DFT results

At the N12 level, monoclinic ordered Zn0.125Cd0.125Hg0.75Te in Pm (remark: doubtful: it includes the strain energy of another functional's geometry) shows a mixing enthalpy with respect to Pmn21 CdHg3Te4 and Pmn21 ZnHg3Te4 of 1.783 meV atom⁻¹.